Simulation summary

crystal & space group & case & theory & remark & incompressibility [GPa] \\
\hline
TlInF$_6$ & R$\bar{3}$ & fixed BiInF$_6$ cell & PET-MAD-S 1.6 (machine-learned potential) & - & 16 \\
Ta$_4$TiV$_3$Fe$_4$ & P2/m & - & DFT (r2SCAN) & - & 234 \\
Au$_4$CuGa & Cmmm & - & MACE-MPA-0 (machine-learned potential) & - & 120 \\
Mn$_6$AlGe & P$\bar{6}$m2 & - & DFT (r2SCAN) & not the ground state & 56 \\
Zr$_2$TiGe$_2$ & P4/mbm & - & PET-OMAD-S (machine-learned potential) & - & 121 \\
Zr$_2$PdAuGa$_4$ & Amm2 & - & MACE-MPA-0 (machine-learned potential) & - & 124 \\
BaPdPO$_6$ & P312 & - & DFT (r2SCAN) & - & 117 \\
TeAsCl & P3m1 & - & MACE-MPA-0+D3(BJ) (machine-learned potential) & - & 24 \\
Au$_2$Ni$_2$In$_2$BiSb & Pm & - & PET-OMat-S (machine-learned potential) & - & 84 \\
Ru$_4$AuGa$_5$ & P4/mmm & - & DFT (PBEsol) & - & 200 \\
Fe$_3$GaN & Cmcm & - & DFT (PBEsol) & - & 216 \\
Sr$_2$Y$_2$O$_2$S$_3$ & C2/m & - & MACE-MPA-0 (machine-learned potential) & - & 44 \\